Within GGA-PBEsol, BaLa2Nb2O9 (I4/mmm) is found to have a calculated lowest direct bandgap of 1.667 eV.
orthorhombic ScHSSe (Cmc21, no. 36) was studied in HSE06+D3, where its calculated lowest direct bandgap equals 2.528 eV and its harmonic mean of the directional hole effective masses equals 0.506 mₑ.